r2SCAN+rVV10 run on (101)-oriented alpha-cristobalite SiO2 with 4.9 Q3 Si-OH surface sites per nm², band of the Si-O stretch of OH bonded to Hf and Si (one mode per cell) at the reacting site after the step Hf-O-H* + SiH3(NiPr2) → Hf-O-SiH3* + HNiPr2 (earlier: HfCl4 binds at O-H and loses Cl as HCl, then H2O replaces the grafted group's Cl with OH, releasing HCl (three times)), 1.6 nm² cell (remark: not checked against measurements; the product may have lower forms) finished: IR intensity per cell with the field normal to the surface = 89 km/mol
rev-vdW-DF2 run on hydroxylated (0001) surface of α-Al2O3 at a bridging OH coverage of 15.3 nm⁻², band of the bend of CH bonded to two C and Ru (mixed with the C-C stretch of CH bonded to two C and Ru; the 2nd highest in wavenumber of 5 such; 2 modes per cell) at the reacting site after the step O-H* + RuCp2 → O-Ru(C5H5)* + CpH, 1.4 nm² cell (remark: not checked against measurements; the product may have lower forms) finished: IR intensity per cell with the field normal to the surface = 2.3 km/mol
DFT (PBEsol) run on β-Si3N4(10-10) with surface densities of 4.5 nm⁻² for NH2 and 4.5 nm⁻² for NH, band of the N-H stretch of hydrogen-bonded NH bonded to Hf and Si (one mode per cell) at the reacting site after the step N-H* + HfCl4 → N-HfCl3* + HCl, 1.3 nm² cell (remark: not checked against measurements; the product may have lower forms; rough, from few k-points) finished: in-plane IR intensity per cell (x + y) = 830 km/mol
DFT (PBEsol) run on Si(100)-(2×1) surface made up of H–Si–Si–NH2 dimers with all NH2 groups on one side of the row, band of the twist of NH2 bonded to Hf and Si (one mode per cell) at the reacting site after the step N-H* + HfCl4 → N-HfCl3* + HCl, 1.2 nm² cell (remark: not checked against measurements; the product may have lower forms) finished: IR intensity per cell with the field normal to the surface = 0.1 km/mol
r2SCAN+rVV10 run on bare Ru(0001), band of the C-H stretch of CH bonded to two C and Ru (the higher in wavenumber of 2 such; 3 modes per cell) at the reacting site after the step aniline → NHPh* + H* (aniline dissociates at a bond to H), 1.0 nm² cell (remark: not checked against measurements; the product may have lower forms) finished: IR intensity per cell with the field normal to the surface = 0.6 km/mol
rev-vdW-DF2 run on uncovered (110) face of molybdenum, band of the antisymmetric deformation of CH3 bonded to C (one mode per cell) at the reacting site before the step Et* → CH2=CH2* + H* (earlier: Et is adsorbed alone), 1.1 nm² cell (remark: not checked against measurements) finished: IR intensity per cell with the field normal to the surface = 0.0 km/mol
DFT (PBEsol) run on AlN(10-10), with one NH2 on each top Al and one H on each top N, band of the N-H stretch of hydrogen-bonded NH bonded to three Al (one mode per cell) at the reacting site after the step N-H* + N-Hf(NH2)3* → (N)2Hf(NH2)2* + NH3 (earlier: HfCl4 binds at N-H and loses Cl as HCl, then NH3 replaces the grafted group's Cl with NH2, releasing HCl (three times)), 0.9 nm² cell (remark: not checked against measurements; the product may have lower forms) finished: IR intensity per cell with the field normal to the surface = 35 km/mol
DFT (PBEsol) run on fluorinated wurtzite ZnO(0001), with 5.6 bridging F per nm², band of the symmetric Zn-F stretch of F bonded to three Zn (6 modes per cell), 1.1 nm² cell (remark: not checked against measurements; the slab has an unscreened polarization field; less sure, as it couples to atoms that were held; rough, from few k-points) finished: in-plane IR intensity per cell (x + y) = 58 km/mol
r2SCAN+rVV10 run on amorphous InGaZnO4 with a surface OH density of 6.9 nm⁻², band of the bend of OH bonded to Ga and In (the highest in wavenumber of 4 such; one mode per cell) at the reacting site before the step O-SiH2(NEt2)* + H2O → O-SiH2(OH)* + HNEt2 (earlier: SiH2(NEt2)2 binds at O-H and loses NEt2 as HNEt2), 1.2 nm² cell (remark: not checked against measurements; one small patch, and a learned potential made the glass) finished: IR intensity per cell with the field normal to the surface = 5.3 km/mol